MACE-MPA-0 (machine-learned potential) run on NbTa₂C₃ in Cmcm, (001) surface plane, 6.7 Å slab finished: γ_surf = 1.9 J m⁻²
r2SCAN+SOC run on WRh2 in I41/amd, (001) surface, 22.9 Å film finished: γ_surf = 3.3 J m⁻²